| formula | case | functional | remark | log10 of the uptake rate on TiN(100) over that on SiO2 (250 °C) | log10 of the uptake rate on TiN(100) over that on SiO2 (350 °C) |
|---|---|---|---|---|---|
| bare TiN(100) against amorphous SiO2 terminated by 4.1 OH per nm² | initial uptake of bis(cyclopentadienyl)ruthenium after the inhibitor aniline (100 Pa; a layer with a one-molecule gap in each cell wherever it stays), at 10 Pa precursor | transition-state theory on rev-vdW-DF2//r2SCAN+rVV10 (no better than guessing on published processes) | this method missed its lab check on sticking probabilities; first steps on ideal surfaces, not a film's selectivity; one patch of a glass that a learned potential made; the slab has a lower form; this approach missed its lab check on selectivity; uptake on TiN(100) is rough | 10.7 | 8.4 |